Calculated properties

According to DD-PBE0 on HSE06 geometries, Fe on Ga's site next to a vacancy of Ga in wurtzite GaN (P63mc) (charge -2, spin 3, about C1 symmetry, nucleus: Ga with 4 N at 1.86 to 1.98 Å, 3.13 Å from the atom with the most spin, mean of 2 alike) (remark: the isotropic part lacks core polarization) has an isotropic ⁶⁹Ga hyperfine coupling a of 14.3 MHz and an axial ⁶⁹Ga hyperfine coupling b (A∥ = a + 2b) of 1.51 MHz.